PET-MAD-S 1.6 (machine-learned potential) gives WMo3Zr6 (space group Amm2) an enthalpy of formation of 0.08 eV per atom.
HSE06 predicts that a (11-20) film of FrLuSe2 (about 8 Å thick (on the ordered crystal's own axes), with Tl for the outermost Fr) has a calculated band gap of 2.25 eV.
r2SCAN gives the (10-10) surface of PtNi3 (space group R-3m) (4.5 Å film) a density of states N(E) averaged over approximately E_F ± 0.2 eV of 0.902 states/eV per atom, a spin polarization P close to the Fermi level of -62.48 % and a maximum site-projected spin moment of 1.110 μB.
PET-OMat-S (machine-learned potential) predicts that Fe2Co5Ni2Pd3 (space group C2/m) has an incompressibility of 163 GPa.
PBEsol gives NbHf4CN4 (space group R3m) (remark: doubtful: it relaxed to a cell whose proportions differ from the given one's by over 8%) a density of states N(E) averaged over approximately E_F ± 0.4 eV of 0.320 states/eV per atom.
HSE06 gives a neutral Ag interstitial in NaAg2SbBr6 (space group R3) (30-atom cell, from the pure elements) (remark: doubtful: it includes the strain energy of another functional's geometry) a ΔE_f of 1.75 eV.
r2SCAN predicts that Si substituting for Rh in Rh (space group Fm-3m) (1 in 27) has a density of states N(E) averaged over approximately E_F ± 0.4 eV of 1.266 states/eV per atom.
HISS gives Cd5S2Se3(11-20) (space group R3m) (6.3 Å film) a calculated smallest valence-to-conduction band gap at the same k-point of 2.826 eV.
MS-B86bl gives Al3Co2 (space group R-3m) (remark: doubtful: it includes the strain energy of another functional's geometry) an enthalpy of formation of -0.21 eV per atom.
r2SCAN predicts that AlGa3In2Sb6 (space group Pm) has a lattice parameter a of 7.683 Å, a length of lattice vector b of 4.449 Å and a c lattice constant of 10.87 Å.
PBEsol predicts that a Sr substitutional on Ca (next to 12 Au and 2 Ca) in BiAu3Ca2 (space group P6/mmm) (1 in 12) has a substitutional energy of -0.09 eV.
optB88-vdW predicts that an Al substitutional on Pt in PdPt2LaSi2 (space group C2/m) (1 in 8) has a density of states N(E) averaged over approximately E_F ± 0.4 eV of 0.493 states/eV per atom.